Crystal, Space group, System, Theory, Remark, Surface energy [J/m²]
Ni1 Pt1 Sc1 Sn1(110) surface, F-43m, film thickness 4.5 Å, HSE06, doubtful: it includes the strain energy of another functional's geometry, 1.2
Ag1 Au2 Mn1(100) surface, I-4m2, film thickness 8.0 Å, PBEsol, -, 1.4
Ni1 V1(110) surface, P4/mmm, film thickness 8.8 Å, PET-OMat-S (machine-learned potential), -, 2.7
As1 Fe3(10-10) surface, P63/mmc, film thickness 4.3 Å, HSE03, doubtful: it includes the strain energy of another functional's geometry, 0.8
TaNbSn, I4mm, "(100) surface, 5.3 Å film", HISS+SOC, doubtful: it includes the strain energy of another functional's geometry, 2.5
La3 Sb2 Sn1(100) surface, Immm, film thickness 9.0 Å, r2SCAN+SOC, -, 0.9
Al5 Co1 Ni2 Ru2(110) surface, P4mm, film thickness 6.2 Å, MACE-MPA-0 (machine-learned potential), -, 1.9
O5 Sc2 Zn2(10-10) surface, P-3m1, film thickness 5.5 Å, SevenNet-l3i5 (machine-learned potential), -, 0.6
Ge2 Mg1 Sr1 Zn1(100) surface, I-4m2, film thickness 8.8 Å, r2SCAN+SOC, -, 0.9
Ge1 Pd1 Y2(100) surface, P21/m, film thickness 10.8 Å, r2SCAN+SOC, doubtful: it includes the strain energy of another functional's geometry, 1.0
Au2 In1 Lu2(100) surface, P4/mbm, film thickness 11.6 Å, PBEsol, -, 1.5
Al2 W1 Zn1(100) surface, I-4m2, film thickness 7.4 Å, r2SCAN, -, 2.4
K1 Na1 O2 Zn1(001) surface, C2/c, film thickness 6.7 Å, LDA, doubtful: it includes the strain energy of another functional's geometry, 0.6
SrRhBi, P21/m, "(010) surface, 11.3 Å film", r2SCAN, -, 0.9
Mg1 Pt2 Sr1 Zn1(100) surface, I-4m2, film thickness 8.3 Å, rMS-RPBEl, doubtful: it includes the strain energy of another functional's geometry, 1.0
Pt4Zn3Ga, I4/mmm, "(100) surface, 6.0 Å film", r2SCAN, -, 1.6